Calculated properties

formula  case  theory  remark  relaxed depth of the O that stays (below the host's highest atom, negative above it) [Å]  number of the slab's bonds left broken (between the atoms that remain, after relaxing)
monoclinic-phase HfO2(-111) without adsorbates  one impact of a neutral 5 eV O atom, incident along the normal, on a line that passes 0.80 Å from O 1.2 Å below the top and 1.59 Å from Hf 1.2 Å below the top, slab at 0 K  r2SCAN molecular dynamics  not checked against measurements; one trajectory, not a mean  0.200  0.00